alpha-GeSe (Pnma), sheet, 1 layer by LDA (remark: doubtful: it includes the strain energy of another functional's geometry) => ΔE_f -0.09 eV per atom
TaSiC2 (P3m1), (11-20) surface, film 8.0 angstroms in thickness by PBEsol => ionization potential 4.25 eV
Zr3GeO8 (Cmmm), neutral interstitial hydrogen, 24-atom cell, chemical potentials of the pure elements by optB88-vdW (remark: doubtful: it includes the strain energy of another functional's geometry) => formation energy E_f 1.05 eV
W (Im-3m), (111) surface, film 12.9 angstroms in thickness by RPBE => vacuum work function 3.99 eV; vs lab value: work function 4.49 eV (bcc, (111) face, mean of 11 values, field emission)
VSi2, slab model of the (001) surface, thickness ≈ 10 Å, Hf substituted for the outermost V by rVV10 => near-Fermi-level density of states (DOS, window half-width ≈ 0.2 eV) 0.607 states/eV per atom
CuPt-ordered InAs0.5Sb0.5 (R3m), (11-20) surface, film 6.7 angstroms in thickness by PBEsol => E_vac − E_CBM 4.55 eV
Zr3NbC4 (R-3m), (11-20) surface, 4.9 Å film by r2SCAN => near-Fermi-level density of states (DOS, window half-width ≈ 0.2 eV) 0.382 states/eV per atom
PdCo2 (P-3m1), (10-10) surface, 11.4 Å film by LDA (VWN) => magnetization M 1.27 μB per atom
TiGe2O6 (C2), (001) surface, film 5.9 angstroms in thickness by PBE+U => E_vac − E_CBM 4.82 eV
MgNSe3 (R-3) by PBE+D3(BJ) => unit-cell parameter a 5.974 angstrom, length of lattice vector c 19.15 angstrom, ρ 4.634 g cm⁻³, average nearest-neighbor distance 2.045 angstrom, average interlayer spacing 6.382 angstrom
CoCu (P63/mmc), (10-10) surface, 6.4 Å film by RPBE => vacuum work function 3.94 eV
Ga2Al2PSb3 (R3m), neutral P vacancy, 32-atom cell by PBEsol => near-Fermi-level density of states (DOS, window half-width ≈ 0.4 eV) 0.154 states/eV per atom
Ge7Si (C2/m) by PBEsol => unit-cell parameter a 11.28 angstrom, b lattice parameter 7.995 angstrom, length of lattice vector c 8.004 angstrom
Re2C (P63/mmc), P substituting for C, 1 in 8 by PBE => near-Fermi-level density of states (DOS, window half-width ≈ 0.4 eV) 0.284 states/eV per atom
ScAlO3 (R-3), (11-20) surface, 7.5 Å film by LDA => computed E_g (direct) 3.445 eV
SnTiSi2O8 (P3) by PBEsol => average volume per atom 19.4 A^3/atom